Simulation summary

formula & case & theory & remark & Al 2p3/2 core-level binding energy (CLBE, from the surface's pre-adsorption vacuum level, aligned to one measured peak) [eV] \\
\hline
bare AlN(10-10) & surface Al atom (bonded to 3 N, and to Cl of the adsorbate; 0.1 Å below the adsorbate-free surface's top heavy atom; one of 2 alike) beside intact adsorbed Si2Cl6, coverage 1.08 per nm² & r2SCAN ΔSCF on r2SCAN+rVV10 geometries & its lab check passed, but had no case like this; its calibration, in a metal, may not carry over; at best metastable, as a reacted form is lower & 78.24 \\